DFT results

[r²SCAN+rVV10] perovskite-structured GdAlO3, SG Pnma, stress = 0 (remark: not checked against measurements): effective coordination number (ECN) of aluminum = 6, maximum aluminum offset with respect to its site in the ideal structure = 0.00 Å, maximum oxygen offset with respect to its site in the ideal structure = 0.41 Å
[r²SCAN+rVV10] wurtzite-structure AlN with 33.3% of its cation sites occupied by Y, film orientation (0001), -1% biaxial strain, Al32Y16N48 simulation cell, one quasi-random structure: effective CN of Al = 3.9, average bond distance of Al to its bonded neighbors = 1.915 Å, effective CN of Y = 4.0, average bond distance of Y to its bonded neighbors = 2.220 Å, effective CN of N = 3.4, average bond distance of N to its bonded neighbors = 1.959 Å
[r²SCAN+rVV10] ZB Al0.75Sc0.25N containing 2.08% calcium and 2.08% zirconium (cation basis), stress-free, Al34Sc12ZrCaN48 SQS supercell, one configuration: effective CN of Al = 4.0, average bond distance of Al to its bonded neighbors = 1.910 Å, effective CN of Sc = 4.0, average bond distance of Sc to its bonded neighbors = 2.068 Å, effective CN of Ca = 4.0, average bond distance of Ca to its bonded neighbors = 2.229 Å
[r²SCAN+rVV10] Pbcn-phase HfO2 with Al and Nb substituting 3.12% and 3.12% of the cations, respectively, stress-free, Hf30AlNbO64 SQS supercell, one configuration: effective CN of Al = 5.9, average bond distance of Al to its bonded neighbors = 1.957 Å, effective CN of Hf = 5.8, average bond distance of Hf to its bonded neighbors = 2.079 Å, effective CN of Nb = 5.7, average bond distance of Nb to its bonded neighbors = 1.983 Å